{"compound": "V3CaO8", "space_group": "P21/m", "method": "r2SCAN+U", "largest atomic moment [μB]": 0.68, "magnetisation [T]": 0.00, "lead of parallel spins over the best other order [meV per magnetic atom]": -1}
{"compound": "Bi2TiO5", "space_group": "Cmc21", "method": "DFT (r2SCAN)", "volume [Å³/atom]": 15.5}
{"compound": "IrSc4Te", "space_group": "Pnma", "method": "r2SCAN+rVV10", "magnetic moment [μB/atom]": 0.00}
{"compound": "In2Zn3Se6", "space_group": "R3", "method": "AMSET without the carriers' screening of phonons (r2SCAN's bands fitted to HSE06's, with spin-orbit coupling)", "share of polar phonons in the pure crystal's scattering of holes at 900 K [%]": 94, "ratio of the best axis's peak power factor with holes at 900 K by AMSET to the worst axis's at that doping": 1.7, "peak power factor with holes at 900 K by AMSET along the best axis [μW/(cm K²)]": 8.4, "conductivity with 10¹⁹ holes per cm³ at 900 K by AMSET [S/cm]": 6, "mobility with 10¹⁹ holes per cm³ at 900 K by AMSET [cm²/(V s)]": 4}
{"compound": "BePt", "space_group": "Pm-3m", "method": "DFT (r2SCAN)", "magnetic moment [μB/atom]": 0.00}
{"compound": "MnP-type rhodium monoarsenide", "method": "DFT (r2SCAN)", "calculated band gap [eV]": 0.00, "experimental value": "band gap = 0 eV (B31, a metal, no gap)"}
{"compound": "aurostibite (gold diantimonide)", "method": "DFT (r2SCAN)", "density [g/cm³]": 9.58, "energy above competing phases [meV/atom]": -48, "cohesive energy [eV/atom]": 2.90, "states at Fermi level [per eV per atom]": 0.42, "experimental value": "density = 9.9 g/cm³ (aurostibnite)"}
{"compound": "pyrite-type magnesium ditelluride", "method": "DFT (r2SCAN)", "density [g/cm³]": 5.23, "energy above competing phases [meV/atom]": -6, "cohesive energy [eV/atom]": 2.79}
{"compound": "Lu4Ba3O9", "space_group": "R3", "method": "r2SCAN+rVV10, at 0 K, by one route", "spontaneous polarisation [μC/cm²]": 1.9}
{"compound": "Ti2Ba3O7", "space_group": "Fmm2", "method": "DFT (r2SCAN)", "volume [Å³/atom]": 14.4}
{"compound": "calcite-type indium borate", "method": "r2SCANh", "calculated band gap [eV]": 4.57, "experimental value": "band gap = 5.3 eV (calcite type, powder)"}
{"compound": "Mg2Rh5SiB2", "space_group": "P4/mbm", "method": "r2SCAN with the coupling to phonons", "Sommerfeld coefficient γ in r2SCAN, with any correction for spin-orbit coupling [mJ/(mol K²)]": 4.41}